At the HSE06-D3(BJ)//r2SCAN+rVV10 level, the reaction O-H* + Ru(EtCp)(dmpd) → O-Ru(EtCp)* + Hdmpd (Ru(EtCp)(dmpd) = (2,4-dimethylpentadienyl)(ethylcyclopentadienyl)ruthenium) at a full inhibitor layer of trimethoxy(propyl)silane (bound by Si(nPr)(OMe)3 + H* → SiC5H13O2* + CH4O; 2.8 per nm²) on a-SiO₂ (4.1 OH/nm²) (in-plane cell area 1.45 nm²) (remark: not checked against measurements; from a constrained structure, not a true saddle; one patch of a glass that a learned potential made; the slab has a lower form) shows an ETS relative to the separated reactants of 3.75 eV, an activation barrier from the adsorbed state of 4.43 eV and a transition-state destabilization by the inhibitor (positive if raised), inhibited minus uninhibited surface at their respective best sites of 4.31 eV. According to rev-vdW-DF2//r2SCAN+rVV10, the reaction [C2H3O2]* + TiCl4 → Cl* + [C2H3O2]TiCl3 at a full inhibitor layer of acetic acid (bound by AcOH + NH2* → C2H3O2* + NH3; 4.3 per nm²), less one molecule per cell, on a-Si₃N₄ slab terminated by NH₂ (4.3 nm⁻²) and NH (4.3 nm⁻²) (in-plane cell area 1.16 nm²) (remark: not checked against measurements; its edge-sharing tetrahedra may be unusually reactive; one patch of a glass that a learned potential made; the slab has a lower form) has an ETS relative to the separated reactants of 0.89 eV, an activation barrier from the adsorbed state of 2.03 eV, a ΔE, separated reactants → adsorbed products of -0.35 eV and a net reaction energy with reactants and products at infinite separation of 0.20 eV.